Simulation summary

Formula  Symmetry  Theory  Result
Ba11Ir4O24  I41/a, #88  r²SCAN  formation energy -2.17 eV per atom
La(SH)S  P21/m, #11  r²SCAN  formation energy -1.64 eV per atom
C10H10BrClN2OS  P-1, #2  r²SCAN+rVV10  electrons per atom (filled shells, Cl 3p) 5.2; band centre from the valence band top (filled shells, Cl 3p) -2.93 eV
KNbI3Cl3  R3m, #160  r²SCAN+rVV10  mean Bader charge (K) 0.90 e; mean Bader charge (Nb) 2.15 e; mean Bader charge (I) -0.43 e; mean Bader charge (Cl) -0.58 e
Mn2CrO5  P2/c  r²SCAN+U  magnetisation 1.46 T
V4ZnC2S  P-6m2, #187  r²SCAN  states at the Fermi level 0.72 per eV per atom
KNdS2  R-3m, #166  r²SCAN+rVV10  formation energy -2.15 eV per atom
MoNi2Pt6  C2/m, #12  r²SCAN  resistivity times mean free path along worst axis 15.2 ×10⁻¹⁶ Ω m²